DFT-r2SCAN gives Ge2BiSb3Te4Se4 (space group Cm) (remark: doubtful: it includes the strain energy of another functional's geometry) a ΔE_mix vs. Cm Ge2BiSb3Te8 and Cm Ge2BiSb3Se8 of 29.12 meV/atom.